Simulation summary

1. SnSi$_5$C$_6$ [P31m]: DFT-LDA m$_e$* 0.39 m0
2. W$_3$MoSe$_4$Te$_4$ [Pmm2], -2% strain applied along the [001] axis: PBE+D3(BJ) energy difference ΔE with respect to the unstrained lattice 4.512 meV per atom, uniaxial stress (tension positive) -3.207 GPa
3. La$_2$O$_2$Sb$_2$Se$_3$S, nanosheet: DFT (PBE) (remark: doubtful) ionization energy 4.72 eV
4. SnGe$_3$Se$_3$Te [Pm]: GLLB-SC harmonic mean of the directional hole effective masses 0.394 m0
5. Sr$_2$NbTiO$_6$ [P4/mmm], at 6 gigapascals: DFT (PBEsol) volumetric change -2.990 %
6. ZrTaTi$_2$Si$_4$ [Cmmm]: DFT (PBEsol) density 6.483 g/cm3, mean nearest-neighbor separation 2.622 Å
7. Ba$_3$ZrTi$_2$O$_9$ [Cmmm], +1.6% strain applied along the [100] axis: DFT (PBEsol) theoretical direct gap E$_g$,dir 2.094 eV
8. GaAlN2 [P3m1], -1.5% uniaxial strain along [1-100]: DFT (PBEsol) (remark: without LO-TO splitting) highest optical phonon frequency at Γ 704 cm-1
9. Cu2AsBr [#156], uniaxial strain ε = +3% along [11-20]: SevenNet-0 (machine-learned potential) energy difference ΔE with respect to the unstrained lattice 0.552 meV per atom, uniaxial stress (tension positive) 0.303 GPa
10. ZrTa3Si4 [Pm]: PET-OMat-S (machine-learned potential) (remark: without LO-TO splitting) highest optical phonon frequency at Γ 435 cm-1
11. B1 GaAs: PBE+D3(BJ) ΔH$_f$ -0.05 eV/atom; vs experiment: GaAs (zincblende, F-43m): formation enthalpy -74.1 kJ/mol (298.15 K)
12. Ru2Co [P-3m1]: vdW-DF-cx net magnetic moment μ 0.34 μB/atom
13. cassiterite (SnO$_2$): HSE06 hybrid DFT theoretical direct gap E$_g$,dir 2.351 eV; vs experiment: band gap 3.5 eV (approximate)
14. LaLuTaNbO$_8$ [P2], -1% biaxial strain parallel to (010): AM05 theoretical direct gap E$_g$,dir 3.654 eV
15. Ge$_8$SSe$_4$Te$_3$ [Pm], +3% strain applied along the [010] axis: rev-vdW-DF2 longest Ge–X distance (X = first-shell neighbor) 3.096 Å, average lateral strain -1.067 %
16. LiCoSc$_2$ [Fm$\bar{3}$m]: WC (remark: doubtful: differences from other cells or methods may come from unequal k-meshes, smearings or other settings; without LO-TO splitting) highest optical phonon frequency at Γ 418 cm-1